[GGA-PBE] aluminium(1 1 1) surface, thickness t = 16.2 Å: mean density of states in a window of roughly ±0.2 eV centred on E_F = 0.421 states/eV per atom
[LDA] Ti3CN2 (I4/mmm): mean density of states in a window of roughly ±0.2 eV centred on E_F = 0.347 states/eV per atom
[r2SCAN+rVV10] cubic chromium metal(1 1 1) surface (Im-3m, No. 229), thickness t = 4.9 Å: mean density of states in a window of roughly ±0.2 eV centred on E_F = 1.189 states/eV per atom
[PW91] Ni3Sn4 (C2/m), (001) surface, 10.2 Å film: mean density of states in a window of roughly ±0.2 eV centred on E_F = 0.623 states/eV per atom
[GGA-PBE] tetragonal Fe2As (P4/nmm), (100) surface, 7.3 Å film: mean density of states in a window of roughly ±0.2 eV centred on E_F = 0.846 states/eV per atom, spin polarization around the Fermi energy = -48.57 %, highest spin magnetic moment among all atomic sites = 2.593 μ_B
[GGA-PBE] rhombohedral CrTaC2(10-10) surface (R-3m, No. 166), thickness t = 5.3 Å: mean density of states in a window of roughly ±0.2 eV centred on E_F = 0.503 states/eV per atom, spin polarization around the Fermi energy = -0.13 %, highest spin magnetic moment among all atomic sites = 0.847 μ_B
[GGA-PBE] RuCS (Pmn21), (100) surface, 4.3 Å film: mean density of states in a window of roughly ±0.2 eV centred on E_F = 0.483 states/eV per atom
[GGA-PBEsol] tetragonal Ce2BiO2(1 0 1) surface (I4/mmm, No. 139), thickness t = 3.8 Å (remark: doubtful): mean density of states in a window of roughly ±0.2 eV centred on E_F = 2.165 states/eV per atom
[GGA-PBE] titanium(II) selenide, thin film exposing the (100) face, ~10 Å thick: mean density of states in a window of roughly ±0.2 eV centred on E_F = 0.797 states/eV per atom
[r²SCAN] VWCN (R3m), (11-20) surface, 4.6 Å film: mean density of states in a window of roughly ±0.2 eV centred on E_F = 0.522 states/eV per atom
[LDA] V2CB, thin film exposing the (110) face, thickness ≈ 8 Å, indexed as {100} in the underlying cubic cell, Ti substituted for the outermost V: mean density of states in a window of roughly ±0.2 eV centred on E_F = 0.337 states/eV per atom
[rVV10] monoclinic ordered FePS1.5Se1.5 (Cm, No. 8), two-dimensional (2D) nanosheet, 2-layer stack: mean density of states in a window of roughly ±0.2 eV centred on E_F = 0.607 states/eV per atom, spin polarization around the Fermi energy = -32.16 %, highest spin magnetic moment among all atomic sites = 3.223 μ_B
[GGA-PBEsol] PtCoO2 (R-3m) (remark: doubtful): mean density of states in a window of roughly ±0.2 eV centred on E_F = 0.193 states/eV per atom
[GGA-PBE] L10 PdPt (P4/mmm): mean density of states in a window of roughly ±0.2 eV centred on E_F = 1.899 states/eV per atom, mean carrier speed at the Fermi energy = 3.223 10⁵ m/s
[r2SCAN+rVV10] NiCu2Al4 (R3m), (11-20) surface, 6.9 Å film: mean density of states in a window of roughly ±0.2 eV centred on E_F = 0.488 states/eV per atom
[GGA-PBE] antifluorite diiridium phosphide(1 1 1) surface, thickness t = 9.7 Å: mean density of states in a window of roughly ±0.2 eV centred on E_F = 0.335 states/eV per atom
[LDA] monoclinic CdAl5 (P2/m, No. 10): mean density of states in a window of roughly ±0.2 eV centred on E_F = 0.394 states/eV per atom
[revPBE] cubic Al3Ag (Pm-3m, No. 221): mean density of states in a window of roughly ±0.2 eV centred on E_F = 0.341 states/eV per atom, mean carrier speed at the Fermi energy = 12.93 10⁵ m/s
[GGA-PBE] orthorhombic ordered PtGe0.5Si0.5 (Pmma, No. 51): mean density of states in a window of roughly ±0.2 eV centred on E_F = 0.180 states/eV per atom
[rev-vdW-DF2] WGeSi (I4mm), (110) surface, 4.6 Å film: mean density of states in a window of roughly ±0.2 eV centred on E_F = 0.896 states/eV per atom
[r2SCAN+rVV10] orthorhombic CoNiSi2(1 1 0) surface (Pmm2, No. 25), thickness t = 4.3 Å: mean density of states in a window of roughly ±0.2 eV centred on E_F = 0.482 states/eV per atom, spin polarization around the Fermi energy = -28.03 %, highest spin magnetic moment among all atomic sites = 0.972 μ_B
[r²SCAN] rhombohedral GST-124(10-11) surface (R-3m, No. 166), thickness t = 7.6 Å: mean density of states in a window of roughly ±0.2 eV centred on E_F = 0.502 states/eV per atom
[GGA-PBEsol] indium(III) nitride, thin film exposing the (110) face, ~8 Å thick: mean density of states in a window of roughly ±0.2 eV centred on E_F = 0.234 states/eV per atom
[GGA-PBE] B2 ruthenium monoaluminide: mean density of states in a window of roughly ±0.2 eV centred on E_F = 0.786 states/eV per atom, mean carrier speed at the Fermi energy = 5.605 10⁵ m/s
[r²SCAN] hexagonal Mn3Sn(0001) surface (P63/mmc, No. 194), thickness t = 4.3 Å: mean density of states in a window of roughly ±0.2 eV centred on E_F = 0.787 states/eV per atom, spin polarization around the Fermi energy = -49.46 %, highest spin magnetic moment among all atomic sites = 3.780 μ_B
[GGA-PBEsol] monoclinic TiPdSi2(0 1 0) surface (P21/m, No. 11), thickness t = 7.1 Å: mean density of states in a window of roughly ±0.2 eV centred on E_F = 0.637 states/eV per atom
[r²SCAN] chromium(IV) oxide, thin film exposing the (001) face, approximately 7 Å thick, with S on the outermost O sites: mean density of states in a window of roughly ±0.2 eV centred on E_F = 0.283 states/eV per atom, spin polarization around the Fermi energy = 99.76 %, highest spin magnetic moment among all atomic sites = 2.780 μ_B
[GGA-PBE] L12-ordered Fe3Pt(1 1 1) surface, thickness t = 6.5 Å: mean density of states in a window of roughly ±0.2 eV centred on E_F = 1.295 states/eV per atom, spin polarization around the Fermi energy = -75.17 %, highest spin magnetic moment among all atomic sites = 2.863 μ_B
[GGA-PBEsol] MnP-type palladium monosilicide(0 0 1) surface, thickness t = 6.1 Å: mean density of states in a window of roughly ±0.2 eV centred on E_F = 0.456 states/eV per atom
[GGA-PBE] rhombohedral PtCoOSe (R3m, No. 160) (remark: doubtful): mean density of states in a window of roughly ±0.2 eV centred on E_F = 0.450 states/eV per atom
[GGA-PBE] monoclinic PtPdCu2(0 1 0) surface (C2/m, No. 12), thickness t = 8.2 Å: mean density of states in a window of roughly ±0.2 eV centred on E_F = 0.805 states/eV per atom
[LDA] NbC, (001) film, about 9 Å thick, with Hf for the outermost Nb: mean density of states in a window of roughly ±0.2 eV centred on E_F = 0.278 states/eV per atom